Simulation summary

Sr2Pd4Ga3Si in P-4m2 by DFT (r2SCAN) -> calculated band gap 0.00 eV
Ta-V-Ru compound TaV3Ru4 in R-3m, rhombohedral by DFT (r2SCAN) -> electrons per atom (filled shells, Ta 5d) 3.8, band centre from the Fermi level (filled shells, Ta 5d) -3.82 eV, electrons per atom (filled shells, V 3d) 3.8, band centre from the Fermi level (filled shells, V 3d) -2.51 eV, electrons per atom (filled shells, Ru 4d) 7.3, band centre from the Fermi level (filled shells, Ru 4d) -3.50 eV